DFT results

1. amorphous Al2O3 on amorphous InGaZn4O7, O atom (bonded to 2 Al at 1.81 to 1.92 Å and 2 Zn at 1.99 to 2.08 Å; 3.0 Å from the defect's centre; 0.2 Å into the amorphous Al2O3 from the interface) at C on O's site with added H (charge -1; 1.6 Å into the amorphous InGaZn4O7 from the interface) in a stack: r²SCAN ΔSCF on HSE06 geometries (remark: atoms' shifts narrowly missed their lab check; one small model of the interface; a lower structure may be missing) core-level O 1s binding-energy shift (relative to the same atom without the defect) -0.28 eV
2. bare Mo(110), O atom (bonded to C, and to 2 Mo of the surface) of intact adsorbed butanal, coverage 0.89 per nm²: r²SCAN ΔSCF on r²SCAN+rVV10 geometries (remark: not checked against measurements) core-level O 1s binding-energy shift (relative to O bonded to C in gaseous butanal, after adding the adsorbate-free surface's work function) -2.36 eV, initial-state part of the O 1s shift (relative to O bonded to C in gaseous butanal, after adding the adsorbate-free surface's work function) 1.59 eV, final-state (screening) part of the O 1s shift (relative to O bonded to C in gaseous butanal, after adding the adsorbate-free surface's work function) -3.95 eV
3. amorphous InGaZnO₄ (a-InGaZnO₄), O atom (neighbours Ga at 1.86 Å (which has 5 O), Ga at 2.01 Å (5 O), In at 2.11 Å (5 O); H at 2.21 Å; 2.21 Å from the defect) at an O vacancy holding one H (charge -1; as H on metal; the missing O was bonded to 1 In, 1 Ga and 1 Zn; nearest metals In at 1.5 Å, Ga at 1.6 Å, Ga at 2.6 Å, Ga at 3.5 Å and Ga at 3.6 Å): LAK ΔSCF on r²SCAN geometries (remark: not checked against measurements; a learned potential made the glass; the structure isn't a minimum in HSE06; metals trap two of the electrons, and in HSE06 such forms are almost never as stable as charge +1; without the cell's charged background, about 0.2 eV higher per unit of positive charge) core-level O 1s binding-energy shift (relative to its element's mean in the defect-free film) -0.95 eV
4. Ru(0001), with a full layer of H in fcc hollows, O atom (bonded to 3 Ru of the surface) of adsorbed atomic O, coverage 0.99 per nm²: r²SCAN ΔSCF on r²SCAN+rVV10 geometries (remark: not checked against measurements; at best metastable, as a reacted form is lower; a bond of the surface opens) core-level O 1s binding-energy shift (relative to O bonded to 2 H in gaseous H2O, after adding the adsorbate-free surface's work function) -4.93 eV, initial-state part of the O 1s shift (relative to O bonded to 2 H in gaseous H2O, after adding the adsorbate-free surface's work function) 1.66 eV, final-state (screening) part of the O 1s shift (relative to O bonded to 2 H in gaseous H2O, after adding the adsorbate-free surface's work function) -6.59 eV
5. a-HfO₂/a-Al₂O₃ stack, O atom (bonded to 3 Al at 1.78 to 1.91 Å; 5.5 Å into the amorphous Al2O3 from the interface) in a stack: HSE06 ΔSCF (remark: atoms' shifts narrowly missed their lab check; one small model of the interface; the band offset between the layers probably has the wrong sign) core-level O 1s binding-energy shift (relative to the mean line inside the amorphous HfO2) 0.87 eV
6. amorphous In-Ga-Zn oxide (In:Ga:Zn = 1:1:4), O atom (of those within 4 Å) whose 1s level changes most at an O vacancy (charge 0): HSE06 ΔSCF on r²SCAN geometries (remark: not checked against measurements; a learned potential made the glass; some sites may ionize in a larger cell; some sites include a lasting rearrangement of the glass) core-level O 1s binding-energy shift (relative to its element's mean in the defect-free film, mean over 16 sites) -0.07 eV, core-level O 1s binding-energy shift (relative to its element's mean in the defect-free film, lowest of 16 sites) -0.62 eV, core-level O 1s binding-energy shift (relative to its element's mean in the defect-free film, highest of 16 sites) 0.45 eV, scatter (1σ) of the core-level O 1s binding-energy shift (over 16 sites) 0.35 eV, core-level O 1s binding-energy shift (relative to its element's mean in the defect-free film, mean over the 4 sites where it's bonded to 1 Ga and 3 Zn) 0.12 eV, core-level O 1s binding-energy shift (relative to its element's mean in the defect-free film, mean over the 4 sites where it's bonded to 4 Zn) -0.10 eV
7. HfO₂ (monoclinic, (001) orientation) on SiO₂ (amorphous), O atom (bonded to 3 Hf at 2.04 to 2.14 Å; 6.0 Å into the monoclinic HfO2 from the interface) in a stack: HSE06 ΔSCF (remark: atoms' shifts narrowly missed their lab check; one small model of the interface) core-level O 1s binding-energy shift (relative to the mean line inside the monoclinic HfO2) -0.22 eV
8. amorphous Al2O3 with 7.2 OH per nm², O atom (in CO2; bonded to C; accepting 2 H bonds from O) of reacted CO2 (turned into CHO3 (with OH from the slab, on Al)), coverage 0.90 per nm²: r²SCAN ΔSCF on r²SCAN+rVV10 geometries (remark: not checked against measurements; one small patch, and a learned potential made the glass; the surface is metastable, as it has a lower form; other products may be lower) core-level O 1s binding-energy shift (relative to O bonded to C in gaseous CO2) -4.13 eV, initial-state part of the O 1s shift (relative to O bonded to C in gaseous CO2) -2.28 eV, final-state (screening) part of the O 1s shift (relative to O bonded to C in gaseous CO2) -1.85 eV
9. amorphous Ga₂O₃ (a-Ga₂O₃), O atom (neighbours Ga at 1.79 Å (which has 4 O), Ga at 1.91 Å (5 O), Ga at 2.19 Å (4 O); 2.47 Å from the defect) at an O vacancy holding one H (charge -1; as H on metal; the missing O was bonded to 3 Ga; nearest metals Ga at 1.7 Å, Ga at 1.9 Å, Ga at 2.2 Å, Ga at 2.7 Å and Ga at 3.2 Å): r²SCAN ΔSCF (remark: not checked against measurements; a learned potential made the glass; metals trap two of the electrons, and in HSE06 such forms are almost never as stable as charge +1; without the cell's charged background, about 0.2 eV higher per unit of positive charge) core-level O 1s binding-energy shift (relative to its element's mean in the defect-free film) -0.90 eV
10. sinoite (Si₂N₂O), fluorine on the oxygen site adjacent to an oxygen-on-nitrogen antisite, charge 0, atom: O with 2 Si at 1.65 to 1.66 Å, part of the defect: HSE06 ΔSCF on r²SCAN geometries (remark: such values missed their lab check) core-level O 1s binding-energy shift (relative to the perfect crystal) 0.54 eV
11. a-InGaZnO (In:Ga:Zn = 3:2:1), O atom (neighbours Ga at 1.82 Å (which has 4 O), In at 2.04 Å (4 O), In at 2.18 Å (5 O); 2.54 Å from the defect) at an O vacancy holding one H (charge +1; as H on metal; the missing O was bonded to 3 In and 1 Ga; nearest metals In at 1.9 Å, In at 2.2 Å, In at 2.6 Å, Ga at 2.7 Å and In at 3.8 Å): HSE06 ΔSCF on r²SCAN geometries (remark: not checked against measurements; a learned potential made the glass; without the cell's charged background, about 0.2 eV higher per unit of positive charge) core-level O 1s binding-energy shift (relative to its element's mean in the defect-free film) 0.54 eV
12. α-cristobalite SiO₂(101) slab with single (Q3) silanols at a coverage of 4.9 nm⁻², O atom (bonded to C and Hf; one of 4 alike) of intact adsorbed Hf(OiPr)4, coverage 0.61 per nm²: PBEsol ΔSCF on r²SCAN+rVV10 geometries (remark: not checked against measurements; at best metastable, as a reacted form is lower) core-level O 1s binding-energy shift (relative to O bonded to C and Hf in gaseous Hf(OiPr)4) -0.22 eV
13. fully H-covered 4H-SiC(0001) (one adatom on each surface Si site), O atom (in H2O, which has no bond to the surface; bonded to 2 H; accepting an H bond from O) of reacted H2O2 (split into OH (with H from the slab, on Si) and H2O (with no bond to the surface)), coverage 1.02 per nm²: PBEsol ΔSCF on r²SCAN+rVV10 geometries (remark: not checked against measurements; other products may be lower) core-level O 1s binding-energy shift (relative to O bonded to H and O in gaseous H2O2) -1.77 eV
14. bare RuAl(110), O atom (in C5CrO5; bonded to C, and to Ru of the surface; one of 2 alike) of reacted Cr(CO)6 (split into C5CrO5 (on Al and Ru) and CO (on Al and Ru)), coverage 1.00 per nm²: RPBE ΔSCF on r²SCAN+rVV10 geometries (remark: not checked against measurements; other products may be lower) core-level O 1s binding-energy shift (relative to O bonded to C in gaseous Cr(CO)6, after adding the adsorbate-free surface's work function) -4.31 eV
15. pristine copper (111) substrate, O atom (bonded to C; O-C 1.17 Å; one of 2 alike) of intact adsorbed tricarbonyl(1,3-cyclohexadiene)ruthenium, coverage 1.14 per nm²: RPBE ΔSCF on r²SCAN+rVV10 geometries (remark: not checked against measurements; at best metastable, as a reacted form is lower) core-level O 1s binding-energy shift (relative to O bonded to C in gaseous Ru(chd)(CO)3, after adding the adsorbate-free surface's work function) -2.68 eV
16. SiO₂ on Si₀.₇₅Ge₀.₂₅(001) pseudomorphic to Si, O atom (bonded to 2 Si at 1.61 to 1.62 Å with an angle of 136°; 5.4 Å into the amorphous SiO2 from the interface) in a stack: PBEsol ΔSCF on HSE06 geometries (remark: atoms' shifts narrowly missed their lab check; one small model of the interface; the alloy is an ordered stand-in) core-level O 1s binding-energy shift (relative to the mean line inside the amorphous SiO2) -0.04 eV, initial-state part of the O 1s shift (relative to the mean line inside the amorphous SiO2) -0.04 eV, final-state (screening) part of the O 1s shift (relative to the mean line inside the amorphous SiO2) 0.00 eV